DFT results

[r2SCAN+rVV10] rearranged surface-fluorinated m-ZrO2(-111) slab bearing F, with HF adsorbed at an areal density of 4.5 nm⁻², in-plane supercell area: 1.33 nm2 (remark: a rebuilt layer, which a real surface needn't reach; from a provisional projection): mean ICOHP of the intact back bonds to F before the modification (lifted surface Zr bonded to 2 F of the added atoms) = -2.97 eV, mean ICOHP of the intact back bonds to F after the modification (lifted surface Zr bonded to 2 F of the added atoms) = -3.38 eV